First-principles data

When In diffusion along the bcc Mo Σ3[1-10](112) STGB is calculated with r2SCAN meta-GGA (remark: this method missed its lab check), the energy of the substitutional In above the most stable state of In there is 0.00 eV and the energy of the pair of substitutional In and a vacancy on Mo sites above the most stable state of In there is 2.16 eV.

When a Cl atom (in C3H9ClSbSeSi; bonded to Sb) of the adsorbed product of the step O-SbCl2* + Se(SiMe3)2 → O-SbCl(Se(SiMe3))* + SiMe3Cl (earlier: SbCl3 binds at O-H and loses Cl as HCl) on (101) surface of α-cristobalite SiO2 with a single-silanol density of 4.9 nm⁻² (coverage 0.61 per nm²) is calculated with r2SCAN on r2SCAN+rVV10 geometries (remark: the product may have lower forms), the Bader charge of Cl (ground state) is -0.61 e.

We ran HSE06 hybrid DFT on As on Ge's site next to Si on Ge's site in rutile GeO2 (space group P42/mnm) (charge 0, spin 1/2, about C2v symmetry, nucleus: O with 3 Ge at 1.88 to 1.90 Å, 4.34 Å from the atom with the most spin, mean of 2 alike) (remark: this charge is never the stable one) and found that its principal ¹⁷O hyperfine value (smallest in size) is -17.9 MHz, its principal ¹⁷O hyperfine value (middle in size) is -18.0 MHz, its principal ¹⁷O hyperfine value (largest in size) is -21.9 MHz and its core-polarization part of the isotropic ¹⁷O hyperfine coupling is 0.59 MHz.

We ran RPBE on r2SCAN+rVV10 geometries on a shorted capacitor of polar (Pca21) Hf0.5Zr0.5O2 (001) between Ti-ended TiN(111) electrodes (8 cation planes thick, ordered alloy, rock-salt TiN strained to fit the film, abrupt single-domain model, polarization counted from cubic fluorite, with W in place of all the outermost cations and 1 O added for each outermost cation at its top interface) (remark: not checked against measurements) and found that its energy difference between the polarities (polarized up minus down) is -1.37 J/m².

When the prereaction complex for gas-phase formation of Al(CH3S)(CH3)2 and H2 from AlH(CH3)2 and CH3SH by protonolysis (singlet) is calculated with ωB97X-D3(BJ), the H-H distance (bond that the reaction forms) is 3.04 Å and the H-H Mayer bond order (bond that the reaction forms) is 0.00.

When the O-site F dopant in low-density a-InGaZnO4 (4.75 g/cc) (at an O site originally bonded to Zn at 1.95 Å, Zn at 2.00 Å, Zn at 2.05 Å, In at 2.06 Å) is calculated with DD-PBE0 (remark: a learned potential made the glass; not checked against measurements; one site in one model; one of its charges may have a lower form), the transition level below conduction band (+1/-1) is -0.38 eV.

We ran ωB97X-D3(BJ) on the gas-phase ligand exchange Co(tmeda)Cl2 + SiH(CH3)3 → CoH(tmeda)Cl + SiCl(CH3)3 (tmeda: tetramethylethylenediamine) and found that its Si-Cl distance (new bond in the second product) is 2.08 Å, its Si-Cl Mayer bond order (new bond in the second product) is 1.09 and its Hirshfeld charge on the Si in the second product is 0.39 e.

When Zn2SnO4 (P4122) with Ta on 25% of the Sn sites (3.1×10²¹ cm⁻³) (periodic array of neutral dopants, at the undoped r2SCAN lattice) is calculated with r2SCAN meta-GGA (remark: not checked against measurements), the change from spin-orbit coupling in the Fermi level's depth in the band (undoped host with as many electrons in rigid bands) is -0.001 eV.

When the reaction Al(C2H5)2(EtCp)* → Al(C2H5)(EtCp)* + C2H5* on Al-terminated NiAl(100) is calculated with optB88-vdW//rev-vdW-DF2 (remark: this method puts whole depositions too far uphill; an adsorbate's ring lies on the surface, and has nearly left its metal), the reaction energy (each species adsorbed separately) is -0.37 eV.

When the transition state of the gas-phase protolysis Ru(CH3O)F4 + CH3OH → Ru(CH3O)2F3 + HF (doublet path) is calculated with ωB97X-D3(BJ) (remark: spin-contaminated), the magnitude of the imaginary frequency is 475 cm-1, the total Hirshfeld charge on the first reactant's atoms is -0.06 e and the net spin population on the first reactant's atoms is 0.96.

We ran rev-vdW-DF2 on two α-In2Se3-type In2Te3 layers, the upper one fourfold side down and the lower one fourfold side up, sliding from AcBbA BcCaB to AcBbA CaAbC stacking (sites lettered from the bottom, anions in capitals) (remark: not checked against measurements; a layer's own planes slip at some shifts, so it may keep its form only by symmetry; sensitive to the choice of valence shells) and found that its energy of a shear domain wall (Frenkel-Kontorova model) is 0.610 eV/nm, its energy of a tensile domain wall (Frenkel-Kontorova model) is 1.127 eV/nm and its width of a tensile domain wall (Frenkel-Kontorova model) is 5.73 nm.

When Na on Zn's site in wurtzite ZnO (space group P63mc) (charge -1, C3v symmetry, atom: the defect's Na, with 4 O as neighbours) is calculated with RPBE at r2SCAN's lattice, the single-atom (Einstein) wavenumber (stiffest axis, with all other atoms held) is 302 cm-1.

When gas-phase ligand exchange between Mo(CH2CHCH2)4 and BH3 to form MoH(CH2CHCH2)3 and BH2CH2CHCH2 is calculated with transition-state theory with Eckart tunneling on ωB97M-V//ωB97X-D3(BJ) (remark: not checked against measurements; the pair may be trapped as a complex), the log10 of the rate constant in cm³ molecule⁻¹ s⁻¹ (100 °C, high-pressure limit) is -20.1, the log10 of the rate constant in cm³ molecule⁻¹ s⁻¹ (200 °C, high-pressure limit) is -18.6, the log10 of the rate constant in cm³ molecule⁻¹ s⁻¹ (300 °C, high-pressure limit) is -17.6 and the log10 of the rate constant in cm³ molecule⁻¹ s⁻¹ (400 °C, high-pressure limit) is -16.9.

We ran r2SCAN+rVV10 on wurtzite AlN with Mg on 12.5% of the cation sites and Zr on 12.5% of the cation sites, with the dopants confined to every second basal plane (stress-free, Al36Mg6Zr6N48 cell, uniform polarization reversal through the layered hexagonal structure) (remark: not checked against measurements) and found that its switching barrier is 153.5 meV per formula unit, its energy of the reversed state relative to the start, with the dopants left in place is 0.0 meV per formula unit and its spontaneous polarization (half the charge switched along c) is 122.8 μC/cm².

We ran ωB97M-V/SMD//B3LYP-D4 on aqueous Si-N scission with OH⁻ as the etching species (Si(OH)3-N(CH3)SiH3 cluster for SiCN) (3 further explicit waters, etchant at 1 mol/L, associative path) (remark: this method missed its lab check) and found that its Gibbs energy of the product complex relative to the separated reactants (25 °C) is -44.4 kJ/mol.

When an N vacancy with added F near the interface of Si3N4 on the polar faces of GaN (1.4 Å into the GaN from interface 1, the Ga face, (0001), of GaN against Si3N4) is calculated with HSE06 hybrid DFT (remark: one site in one model; a metastable level; this method missed its lab check), the transition level above valence band of GaN (+2/+1) is 2.93 eV and the transition level above valence band of GaN (+1/0) is 2.31 eV.

When an F atom (bonded to Al of the surface) of reacted SF4 (split into F2OS (with O from the slab, with no bond to the surface), HF (with H from the slab, with no bond to the surface) and F (on Al)) on amorphous Al2O3 bearing 7.2 OH groups per square nanometer (coverage 0.90 per nm²) is calculated with HSE06 ΔSCF on r2SCAN+rVV10 geometries (remark: not checked against measurements; one small patch, and a learned potential made the glass; the surface is metastable, as it has a lower form; other products may be lower), the core-level F 1s binding-energy shift (relative to F bonded to S in gaseous SF4, a mean over 4 such atoms) is -3.95 eV.

We ran r2SCAN ΔSCF on r2SCAN+rVV10 geometries on a Ta atom (bonded to 5 F, and to Ir of the surface) of intact adsorbed TaF5 on bare Ir(111) (coverage 0.98 per nm²) (remark: not checked against measurements; less sure for a transition metal in a compound) and found that its core-level Ta 4f7/2 binding-energy shift (relative to Ta bonded to 5 F in gaseous TaF5, after adding the adsorbate-free surface's work function) is -4.29 eV, its initial-state part of the Ta 4f7/2 shift (relative to Ta bonded to 5 F in gaseous TaF5, after adding the adsorbate-free surface's work function) is -0.61 eV and its final-state (screening) part of the Ta 4f7/2 shift (relative to Ta bonded to 5 F in gaseous TaF5, after adding the adsorbate-free surface's work function) is -3.68 eV.

We ran PBEsol ΔSCF on r2SCAN+rVV10 geometries on a surface Hf atom (bonded to 5 O and F, and to F of the adsorbate; 3.2 Å below the adsorbate-free surface's top heavy atom) beside reacted F2 (split into 2 × F (on Hf)) on amorphous HfO2 with 6.7 F atoms/nm² (coverage 0.84 per nm²) (remark: its lab check passed, but had no case like this; one small patch, and a learned potential made the glass; the surface is metastable, as it has a lower form; its calibration, in a metal, may not carry over; other products may be lower; less sure for a transition metal in a compound) and found that its core-level Hf 4f7/2 binding energy (from the vacuum level of the adsorbate-free surface, calibrated to one measured line) is 21.87 eV.

When a C atom (bonded to H and 2 C, and to Ta of the surface; C-C 1.52 Å, C-surface Ta 2.27 Å) of intact adsorbed Ru(EtCp)2 on adsorbate-free cubic-phase TaN(100) with structural distortion (coverage 0.65 per nm²) is calculated with PBEsol ΔSCF on r2SCAN+rVV10 geometries (remark: not checked against measurements; the thin slab distorts; the surface is metastable, as it has a lower form; a lower magnetic state wasn't used; partly dissociated, with a bond stretched by over 18%; the slab is probably too thin, so it may be 0.4 eV off; a bond of the surface opens), the core-level C 1s binding-energy shift (relative to C bonded to H, 2 C and Ru in gaseous Ru(EtCp)2, 1.43, 1.43 and 2.18 Å from its heavy neighbours, after adding the adsorbate-free surface's work function) is -2.71 eV.

When a nearest-neighbor Si_{Zr}–O_{i} pair in monoclinic zirconium oxide (charge +1, spin 1/2, about C1 symmetry, nucleus: O with 1 O at 1.32 Å, 1 Si at 1.85 Å and 1 Zr at 2.71 Å, part of the defect and with the most spin) is calculated with DD-PBE0 on HSE06 geometries (remark: the sign means little, as η is near 1), the quadrupole coupling eQVzz/h of ¹⁷O is 12.1 MHz.

When an O atom (of a hydroxyl; neighbours Zn at 1.94 Å (which has 4 O), Zn at 2.04 Å (4 O), Zn at 2.14 Å (4 O); H at 0.971 Å; 0.97 Å from the defect) at an O vacancy holding two H (charge +2; as one H on metal and a hydroxyl; the missing O was bonded to 1 Ga and 3 Zn; nearest metals Ga at 1.7 Å, Zn at 2.1 Å, Zn at 2.3 Å, Zn at 2.9 Å and Ga at 3.4 Å) in amorphous Ga-Zn oxide (Ga:Zn = 1:2) is calculated with r2SCAN meta-GGA (remark: not checked against measurements; a learned potential made the glass; without the cell's charged background, about 0.2 eV higher per unit of positive charge; with the core hole its sign may differ), the initial-state O 1s binding-energy shift (relative to its element's mean in the defect-free film) is 1.29 eV and the initial-state O 1s binding-energy shift (relative to the same atom without the defect) is 2.17 eV.

We ran HSE06-D3(BJ)//r2SCAN+rVV10 on the reaction O-H* + AlMe3 → O-AlMe2* + CH4 (first ligand exchange) on Si0.5Ge0.5(100) with Si–OH and Ge–H on each Si–Ge dimer, placed on alternate sides of the dimer row (1.22 nm² cell) (remark: r2SCAN+rVV10 missed its lab check on barriers; one random arrangement of the alloy) and found that its activation barrier (from the adsorbed state) is 0.63 eV, its transition-state energy (relative to the separated reactants) is -0.83 eV and its reverse barrier (from the adsorbed products) is 1.49 eV.

We ran r2SCAN+rVV10 on a surface O atom (bonded to H and 2 La; accepting an H bond from O; 0.2 Å above the adsorbate-free surface's top heavy atom) beside intact adsorbed HCOOH on hydroxylated (0001) slab of hexagonal La2O3 (OH coverage: 10.0 nm⁻²) (coverage 0.83 per nm²) (remark: one of several forms of this termination; the surface is metastable, as it has a lower form; at best metastable, as a reacted form is lower; a bond of the surface opens) and found that its bond length O-H is 0.96 Å, its shortest bond length O-La is 2.47 Å, its longest bond length O-La is 2.63 Å and its hydrogen-bond length from H to its acceptor (accepted from O) is 1.73 Å.